Calculations on electrons in the conduction band of trigonal zinc sulfide (ZnS) in P3m1 with r²SCAN with spin–orbit coupling yield a Seebeck coefficient at 300 K (doping 1e+19 per cm³) of -114 μV/K and a Seebeck coefficient at 300 K (doping 1e+20 per cm³) of -32 μV/K.